According to DFT-r2SCAN, the (114) surface of TaCuSi (I4/mmm) has a work function of 4.78 eV.
At the r2SCAN, from the Fermi surface level, ReB2-type tungsten diboride shows a mean plasma frequency of 3.50 eV.
According to r2SCAN+U with the gap of VASP's G0W0 from r2SCAN, with independent particles, FeRh₃O₆ (R3) (gap: G0W0, wavelength: 365, period: 100, width: 30, height: 150) has a film's refractive index n at 365 nm of 2.69 and a film's extinction coefficient k at 365 nm of 2.00.
According to Meep, on r2SCAN with the gap of HSE06, NaBaMgGeN₃ (C2/m) has a wire-grid extinction ratio at 193 nm of 36.7 dB and a wire-grid transmittance at 193 nm of 24 %.